{"compound": "hydrogenated amorphous silicon-carbon alloy (a-SiC:H) with 42 at.% H (model composition Si40C44H60)", "system": "reaction Si-C + H2S → Si-SH + H-C of one molecule with one Si-C bond, transition state, typical 1.9 Å bond, attacked Si [4 C], leaving C [2 H, 2 Si, 106°, 108° and 109° to the bond]", "method": "r²SCAN+rVV10", "remark": "the glass is a bond-switching model; other bonds change too; the highest of 2 saddles", "net charge on the attacked Si by Bader partitioning [e]": 2.46, "net Bader charge on the departing C [e]": -0.73, "net atomic charge of the molecule's S from Bader analysis [e]": -0.49, "Bader charge of the transferred hydrogen [e]": 0.06}